First-principles data

- (100)-oriented Si₀.₅Ge₀.₅ in the 2×1 dimer reconstruction with one chemisorbed Cl at every dimer atom, surface Si atom (bonded to 2 Si and Ge, and to O of the adsorbate; 3.4 Å below the adsorbate-free surface's top heavy atom) beside adsorbed atomic O, surface concentration Γ = 0.82 nm⁻²: r2SCAN+rVV10 (remark: one random arrangement of the alloy; a bond of the surface opens) lower end of the Si–Si bond-length range 2.36 Å, maximum bond distance r_max(Si–Si) 2.37 Å, d(Si–Ge) 2.38 Å, Si–O(ads) bond length 1.65 Å